Calculated properties

Crystal & Symmetry & Method & Debye characteristic temperature from elastic data [K] \\
\hline
orthorhombic In$_3$GaP$_3$Sb & No. 38 & DFT (PBEsol) & 280.5 \\
hexagonal HgZnSSe & No. 186 & DFT (PBEsol) & 206.4 \\
rhombohedral Ac$_2$SeH$_4$ & No. 166 & DFT (PBEsol) & 291.7 \\
CaYCo2Si & Imm2 & hybrid DFT (HSE06) & 321.1 \\